Computed values

- monoclinic AgSbS<sub>16</sub>F<sub>6</sub> in C2/c, No. 15, at 1.5 GPa: r2SCAN+D3(BJ)-ATM (remark: doubtful) hole mass (harmonic mean over directions) 2.476 m_e
- monoclinic C<sub>6</sub>H<sub>4</sub>ClNO in P2<sub>1</sub>, No. 4, +2% biaxial strain in the (100) plane: r2SCAN+D4 (remark: doubtful) hole mass (harmonic mean over directions) 3.681 m_e
- WMo3Se8 in P-6m2, -2% biaxial strain in the (0001) plane: GFN1-xTB (tight binding) (remark: doubtful: it relaxed to a cell whose proportions differ from the given one's by over 8%) hole mass (harmonic mean over directions) 1.099 m_e, energy relative to the unstrained cell 8.418 meV/atom, mean in-plane stress, positive in tension -3.508 GPa
- C6H2Cl2N2O in P212121, on the lattice of C6H2Br2N2O: r2SCAN+rVV10 (remark: doubtful) hole mass (harmonic mean over directions) 8.075 m_e